First-principles data

gaseous MnCp(CO)2(OH2)⁺, doublet, cation of: aquadicarbonyl(cyclopentadienyl)manganese; r2SCAN-D4//ωB97X-D3(BJ); electronic energy of the sextet relative to the doublet 1.28 eV; electronic energy of the quartet relative to the doublet 0.82 eV
gaseous CrCp(CO)(NO)⁺, doublet, cation of: carbonyl(cyclopentadienyl)(nitrosyl)chromium; ωB97M-V//ωB97X-D3(BJ) (remark: a ground state's spin is unsure; spin-contaminated); electronic energy of the sextet relative to the doublet 0.41 eV